GGA-PBEsol predicts that the band of the O-H stretch of weakly hydrogen-bonded OH bonded to Si (the lower in wavenumber of 2 such; 4 modes per cell) at the reacting site after the step O-MoOCl3* + NH3 → O-MoOCl2(NH2)* + HCl (earlier: MoOCl4 binds at O-H and loses Cl as HCl) on α-cristobalite SiO2(101) with 4.9 single silanols per nm² (1.6 nm² cell) (remark: the product may have lower forms) has a mean length of the stretching bonds of 0.984 Å. r2SCAN+rVV10 predicts that the band of the N-H stretch of weakly hydrogen-bonded NH bonded to Hf and Si (one mode per cell) at the reacting site after the step N-Hf(NH2)(NMe2)2* + NH3 → N-Hf(NH2)2(NMe2)* + HNMe2 (earlier: Hf(NMe2)4 binds at N-H and loses NMe2 as HNMe2, then NH3 replaces the grafted group's NMe2 with NH2, releasing HNMe2) on NH2/NH-terminated β-Si3N4(0001) (6.0 NH2 nm⁻², 6.0 NH nm⁻²) (cell covering 1.5 square nanometres) (remark: the product may have lower forms) has a mean length of the stretching bonds of 1.012 Å, a Cartesian force constant between the bond's two atoms (along the bond) of 41.8 eV/Å² and a hydrogen-bond length from H to N of 2.47 Å. rev-vdW-DF2 gives the band of the symmetric C-H stretch of CH3 bonded to Pt (2 modes per cell) at the reacting site after the step Pt(MeCp)Me3 → Pt(MeCp)Me2* + Me* on Ru(0001)-(2×2)-O (hcp hollow, 1/4 ML) (cell covering 1.0 square nanometres) (remark: the product may have lower forms) a mean length of the stretching bonds of 1.101 Å. GGA-PBEsol gives the band of the symmetric Ge-H stretch of GeH3 bonded to Ge (one mode per cell) at the reacting site after the step Ge2H6(g) → Ge2H5* + H* (at the two atoms of one dimer (bare Si and bare Si)) on otherwise H-covered Si(001)-2×1 (2.4 nm² cell) (remark: the product may have lower forms) a mean length of the stretching bonds of 1.537 Å. rev-vdW-DF2 gives the band of the symmetric C-H stretch of CH2 bonded to C and O (3 modes per cell) at the reacting site after the step O-H* + Si(OEt)4 → O-Si(OEt)3* + EtOH on a-InGaZnO4 with 6.9 surface OH sites per nm² (cell covering 1.2 square nanometres) (remark: one small patch, and a learned potential made the glass; the product may have lower forms) a mean length of the stretching bonds of 1.105 Å.